Computed values

At the DFT (PBEsol) level, RbYSe$_{2}$ (R$\bar{3}$m) shows a theoretical minimum direct band gap of 2.570 eV. According to DFT-LDA, FePt$_{2}$Ni (P4/mmm) has an electronic DOS in a window of about ±0.2 eV centered on the Fermi energy of 1.044 states/eV per atom, an average Fermi velocity of 2.846 10⁵ m/s, a spin polarization around the Fermi energy of -55.87 % and a maximum spin magnetic moment on a single atom of 3.059 μ_B. According to r2SCAN+D3(BJ), Sr2AuP (Fm-3m) has an E$_{f}$ of -1.05 eV per atom. At the r2SCAN50 level, AsOF (Pna2$_{1}$) ([001] axis strained uniaxially by +1%) shows a theoretical energy band gap of 8.35 eV. According to DFT-LDA, Ti4SiO (P2/m) has an atomic volume of 13.4 Å³/atom. At the r2SCAN meta-GGA level, β-Ta$_{2}$N shows an electronic DOS in a window of about ±0.4 eV centered on the Fermi energy of 0.345 states/eV per atom. According to DFT (PBEsol), Pb$_{2}$Sb$_{2}$O$_{4}$BrCl (Amm2) has a CBM effective mass of 0.30 m₀. According to r2SCAN+rVV10, Co$_{4}$N (Pm$\bar{3}$m) ((111)-plane biaxial strain: +1.5%) has an atomic volume of 10.2 Å³/atom. According to r2SCAN+SOC, SrCa$_{3}$Pb$_{6}$Ga$_{2}$ (R3m) has an E$_{f}$ of -0.37 eV per atom. According to r2SCAN meta-GGA, LaCuSn (F$\bar{4}$3m) has an atomic volume of 25.4 Å³/atom. At the PET-OMAD-S (machine-learned potential) level, SrSnSSe (Pmm2) shows a compression modulus of 45 GPa. According to r2SCAN+D4, SrO3 (Aea2) (at 15 GPa) has a theoretical minimum direct band gap of 3.133 eV. At the HSEsol level, MnCoNi$_{10}$ (C2/m) shows an atomic volume of 10.8 Å³/atom. According to PET-MAD-S 1.6+D3(BJ) (machine-learned potential), YGaF$_{6}$ (Fm$\bar{3}$m) has a compression modulus of 95 GPa. At the MEAM (force field) level, Fe$_{5}$Ni (P4/mmm) (remark: not the ground state; doubtful: it relaxed to a cell whose proportions differ from the given one's by over 8%) shows an atomic volume of 11.7 Å³/atom. According to HSE06 hybrid DFT, Cu3AsSe4 (P-43m) has an atomic volume of 21.6 Å³/atom. According to HSE06 hybrid DFT, RhPdZnAl (P4mm) has an electronic DOS in a window of about ±0.2 eV centered on the Fermi energy of 0.210 states/eV per atom and an average Fermi velocity of 8.151 10⁵ m/s. According to r2SCAN meta-GGA, CaBiN (Pmmn) has an atomic volume of 21.9 Å³/atom. According to mBEEF, Hf2Mo (P4/mmm) has a theoretical energy band gap of 0.00 eV. According to rMS-RPBEl, chromatite (CaCrO$_{4}$) has a theoretical energy band gap of 2.46 eV. At the DFT (PBEsol) level, Sc$_{4}$InC$_{2}$S (P$\bar{6}$m2) shows a c$_{33}$ of 208.7 GPa, a c$_{44}$ of 55.47 GPa, a Poisson's ratio (Voigt–Reuss–Hill average) of 0.227, a polycrystalline P-wave velocity of 6.697 km s⁻¹, an isotropic aggregate V$_{S}$ of 3.980 km s⁻¹ and a Debye temperature (elastic) of 514.7 K. According to DFT (PBEsol), InAlPSb (P222$_{1}$) (remark: without LO-TO splitting) has a maximum zone-center phonon frequency (no LO-TO splitting) of 369 cm⁻¹. According to MACE-MPA-0 (machine-learned potential), Pb2ZnO2Br2 (C2/m) (remark: doubtful: it includes the strain energy of another functional's geometry) has an E$_{f}$ of -1.27 eV per atom. At the r2SCAN50 level, Cs$_{2}$ZnPbCl$_{6}$ (Fm$\bar{3}$m) shows a theoretical minimum direct band gap of 7.027 eV.